Calculated properties

Calculations on the Tl_In defect in InSrP in P3m1 (substituted fraction x = 1/9) with DFT (PBEsol) yield a substitution energy of 0.20 eV. With hybrid DFT (HSE06), we obtain for the RhRu (101̄0) surface in P3̄m1 (9.3 Å thick film) a density of states within about 0.2 eV of the Fermi level of 0.861 states/eV per atom. With HISS, we obtain for an atomically thin sheet of SnGa₂I₆ in R3 (4L) a calculated smallest direct gap of 3.030 eV and a hole mass (harmonic mean over directions) of 5.678 m_e. With DFT (PBEsol), we obtain for the L12 Pd₃V (111) surface (4.4 Å thick film) (remark: doubtful) a work function of 5.17 eV.